{"compound": "gas-phase reaction SnMe(NMe2)3 → SnHMe(NMe2)2 + MeN=CH2", "method": "CCSD(T)//PBE0-D3(BJ)", "remark": "not checked against measurements", "reaction enthalpy at 298 K [kJ/mol]": 99.9}
{"compound": "polar Pca2₁ phase of HfO2 with 6.25 cat.% Al and F on 3.12% of anion sites", "system": "0 GPa, Hf30Al2O62F2 quasirandom supercell, single configuration", "method": "DFT (LDA)", "remark": "not checked against measurements", "lattice constant a [Å]": 5.182, "lattice constant b [Å]": 4.960, "lattice constant c [Å]": 4.988}
{"compound": "tetragonal (P42/nmc) ZrO2 with Ce on 6.25% of the cation sites, with the dopants filling adjacent cation planes in turn, normal to the polar phase's c axis", "system": "stress-free, Zr30Ce2O64 cell", "method": "HSE06 on r²SCAN+rVV10 geometries", "remark": "not checked against measurements", "theoretical band gap (counting any defect levels) [eV]": 4.20}
{"compound": "the gas-phase silylation MoO2(acac)2 + SiH4 → MoO2(SiH3)(acac) + Hacac", "system": "Hacac: acetylacetone (enol), acac: acetylacetonate", "method": "ωB97X-D3(BJ)", "remark": "a species has a lower, rearranged form", "Mo-Si distance (new bond in the first product) [Å]": 2.55, "Mo-Si Mayer bond order (new bond in the first product)": 0.94, "Hirshfeld charge on the Mo in the first product [e]": 0.80}